Fe6 Si1 Sn2 (P-62m) by r2SCAN => V/N 14.0 Å³ per atom